DFT (r2SCAN) run on polar orthorhombic (Pca21) ZrO2 with Ba on 6.25% of the cation sites and compensating vacancies on 3.12% of the O sites, Zr30Ba2O62 SQS (one configuration), (111) film, in-plane strain 0% biaxial, single domain, long axis labelled 1, polarization axis labelled 3 with its sense taken from the fluorite parent (remark: not checked against measurements) finished: elastic constant C11 = 313 GPa, elastic constant C22 = 309 GPa, elastic constant C33 = 326 GPa, elastic constant C23 = 101 GPa, elastic constant C13 = 91 GPa, elastic constant C12 = 111 GPa